Simulation summary

Q: What does r2SCAN give for Mg on Ga's site next to a vacancy of O in β-Ga2O3 (space group C2/m) (charge +1, on the O site with 4 Ga at 1.87 to 2.08 Å and the Ga site with 6 O at 1.94 to 2.08 Å)?
A: The Bader charge of O (mean over 2 atoms 2.1 Å from the defect's centre) is -1.34 e, the Bader charge of O (mean over 2 atoms 2.2 Å from the defect's centre) is -1.35 e, the Bader charge of Ga (mean over 2 atoms 2.7 Å from the defect's centre) is 1.94 e, the Bader charge of O (one atom 2.9 Å from the defect's centre) is -1.29 e, the Bader charge of O (one atom 3.0 Å from the defect's centre) is -1.35 e and the Bader charge of Ga (mean over 2 atoms 3.2 Å from the defect's centre) is 1.99 e.

Task: estimate the r2SCAN+rVV10 result for P42/nmc ZrO$_2$ containing 3.12 cation% Ca, compensating O vacancies on 1.56% and further uncompensated O vacancies on 3.12% of the O sites (zero stress, one Zr$_{31}$CaO$_{61}$ special quasirandom structure (SQS)).
Answer: effective coordination number of Ca 6.8, mean bond length of Ca 2.331 Å, effective coordination number of Zr 6.5, mean bond length of Zr 2.153 Å, effective coordination number of O 3.4 and mean bond length of O 2.157 Å

Task: estimate the r2SCAN+rVV10 result for an interstitial atom of Ga sitting inside the free-standing GaTe monolayer (remark: such values missed their lab check).
Answer: transition level above valence band (+1/-1) 1.21 eV, transition level below conduction band (+1/-1) 0.64 eV and transition level relative to the vacuum level (+1/-1) -4.33 eV

Q: What does a collision-limit estimate on ωB97M(2)//PBE0-D3(BJ) give for the gas-phase reaction HfH(NMe2)3 → HfH(NMe2)2 + NMe2 (remark: not checked against measurements)?
A: The log10 of an upper bound on the high-pressure rate constant in s⁻¹ (200 °C) is -26.4, the log10 of an upper bound on the high-pressure rate constant in s⁻¹ (300 °C) is -18.3 and the log10 of an upper bound on the high-pressure rate constant in s⁻¹ (400 °C) is -12.6.